Computed values

| Crystal | Functional | Remark | Result |
|---|---|---|---|
| Cr on c-BN(110) | r²SCAN | - | specific interfacial energy 3.78 J m-2 |
| Fm-3m Au(110) on I-42d CuAlTe2(110) | r2SCAN+rVV10 with HSE06 band edges | this method failed a lab check: a barrier's change between two metals on one substrate | φBn 1.49 eV; φBp 0.62 eV |